With r2SCANh, we obtain for SrAl2O4 in P21 a high-frequency dielectric constant ε_∞ of 2.69, a wavenumber of the lowest optical phonon at the Γ point of 72 cm^-1 and a maximum zone-center phonon frequency with LO-TO splitting of 949 cm^-1. With r2SCANh, we obtain for TlTiTaO5 in Pnma, orthorhombic a high-frequency dielectric constant ε_∞ of 4.66, a wavenumber of the lowest optical phonon at the Γ point of -16 cm^-1 and a maximum zone-center phonon frequency with LO-TO splitting of 960 cm^-1. With HSEsol, we obtain for LiGaGe2Se6 in Cc, monoclinic a high-frequency dielectric constant ε_∞ of 5.82, a wavenumber of the lowest optical phonon at the Γ point of 38 cm^-1 and a maximum zone-center phonon frequency with LO-TO splitting of 336 cm^-1. Calculations on Ti3GeO8 in P2/m, monoclinic with r2SCANh yield a high-frequency dielectric constant ε_∞ of 5.65, a wavenumber of the lowest optical phonon at the Γ point of 87 cm^-1 and a maximum zone-center phonon frequency with LO-TO splitting of 845 cm^-1. With r2SCAN, we obtain for InSbTe3 in R3m, rhombohedral a high-frequency dielectric constant ε_∞ of 23.85. With r2SCAN, we obtain for Mg2TeSe in R3m, rhombohedral a high-frequency dielectric constant ε_∞ of 4.67. Calculations on Rb2Te2 in Pbam, orthorhombic with HSEsol yield a high-frequency dielectric constant ε_∞ of 5.15, a wavenumber of the lowest optical phonon at the Γ point of 26 cm^-1 and a maximum zone-center phonon frequency with LO-TO splitting of 176 cm^-1. With HSE06, we obtain for CaGeTe2 in P4/mmm, tetragonal a high-frequency dielectric constant ε_∞ of 20.90, a wavenumber of the lowest optical phonon at the Γ point of -124 cm^-1 and a maximum zone-center phonon frequency with LO-TO splitting of 209 cm^-1. With HSE06, on the structure from r2SCAN+U, we obtain for ZnNi3B4O10 in P1, triclinic a high-frequency dielectric constant ε_∞ of 3.26. Calculations on alpha-Sr2V2O7 in P-1 with r2SCAN yield a high-frequency dielectric constant ε_∞ of 3.42, a wavenumber of the lowest optical phonon at the Γ point of 46 cm^-1 and a maximum zone-center phonon frequency with LO-TO splitting of 970 cm^-1. Calculations on Ba2HgO2Cl2 in C2/m with HSEsol yield a high-frequency dielectric constant ε_∞ of 3.35, a wavenumber of the lowest optical phonon at the Γ point of 73 cm^-1 and a maximum zone-center phonon frequency with LO-TO splitting of 679 cm^-1. With r2SCAN, we obtain for Sc2GeO5 in C2/c, monoclinic a high-frequency dielectric constant ε_∞ of 3.67, a wavenumber of the lowest optical phonon at the Γ point of 99 cm^-1 and a maximum zone-center phonon frequency with LO-TO splitting of 871 cm^-1. With HSEsol, we obtain for MgCdZn2Te4 in I-42m, tetragonal a high-frequency dielectric constant ε_∞ of 6.70, a wavenumber of the lowest optical phonon at the Γ point of 50 cm^-1 and a maximum zone-center phonon frequency with LO-TO splitting of 285 cm^-1. With HSE06, we obtain for BaAg2GeS4 in I-42m a high-frequency dielectric constant ε_∞ of 5.52, a wavenumber of the lowest optical phonon at the Γ point of 17 cm^-1 and a maximum zone-center phonon frequency with LO-TO splitting of 419 cm^-1. With r2SCANh, we obtain for SrSnGeO5 in C2/c, monoclinic a high-frequency dielectric constant ε_∞ of 3.32, a wavenumber of the lowest optical phonon at the Γ point of 57 cm^-1 and a maximum zone-center phonon frequency with LO-TO splitting of 858 cm^-1. With HSE06, on the structure from r2SCAN+U, we obtain for Gd2W2O9 in P21/c, monoclinic a high-frequency dielectric constant ε_∞ of 4.46. Calculations on stannite Cu2ZnSiTe4 in I-42m with r2SCAN yield a high-frequency dielectric constant ε_∞ of 11.20, a wavenumber of the lowest optical phonon at the Γ point of 57 cm^-1, a maximum zone-center phonon frequency with LO-TO splitting of 353 cm^-1 and a polar coupling factor 1/ε(∞) − 1/ε(0) of 0.0116. Calculations on SrLa2Bi2Mg3O12 in P1, triclinic with r2SCANh yield a high-frequency dielectric constant ε_∞ of 4.08, a wavenumber of the lowest optical phonon at the Γ point of 77 cm^-1 and a maximum zone-center phonon frequency with LO-TO splitting of 690 cm^-1. Calculations on Pb2Ti3O8 in C2/m with r2SCAN yield a high-frequency dielectric constant ε_∞ of 5.72. With r2SCAN, we obtain for CaNb2O4 in Pbcm, orthorhombic a high-frequency dielectric constant ε_∞ of 7.91, a wavenumber of the lowest optical phonon at the Γ point of 48 cm^-1, a maximum zone-center phonon frequency with LO-TO splitting of 716 cm^-1 and an average frequency of the IR-active modes of 285 cm^-1. Calculations on Ca5Cr2N7 in P-1, triclinic with r2SCAN yield a high-frequency dielectric constant ε_∞ of 5.90, a wavenumber of the lowest optical phonon at the Γ point of 108 cm^-1, a maximum zone-center phonon frequency with LO-TO splitting of 917 cm^-1, a frequency of the softest polar mode of 108 cm^-1 and a static birefringence of 0.829. Calculations on ScInS3 in Cmc21 with r2SCAN yield a high-frequency dielectric constant ε_∞ of 5.93, a wavenumber of the lowest optical phonon at the Γ point of 46 cm^-1, a maximum zone-center phonon frequency with LO-TO splitting of 402 cm^-1 and an average frequency of the IR-active modes of 218 cm^-1. Calculations on thortveitite-type Cd2As2O7 with r2SCANh yield a high-frequency dielectric constant ε_∞ of 3.25, a wavenumber of the lowest optical phonon at the Γ point of -32 cm^-1 and a maximum zone-center phonon frequency with LO-TO splitting of 1019 cm^-1. With r2SCAN, we obtain for MgAl2O4 spinel in Fd-3m, cubic a high-frequency dielectric constant ε_∞ of 2.90, a lowest optic-mode frequency ω_opt,min of 266 cm^-1, a maximum zone-center phonon frequency with LO-TO splitting of 857 cm^-1 and a polar coupling factor 1/ε(∞) − 1/ε(0) of 0.218. Experiment gives it an electronic permittivity of 2.95 (square of refractive index, labelled sodium D line).